First-principles data

At the r2SCAN+rVV10 level, Mo(CO)6 on Ge(100)-(2×1) where every dimer carries one OH on one atom and one H on the other, the OH always on the same side of the row (coverage 0.78 per nm², intact) shows an adsorbate charge state from Bader charge analysis (net charge, electron gain negative) of -0.05 e and an E_vac(after adsorption) − E_vac(before adsorption) of -0.01 eV.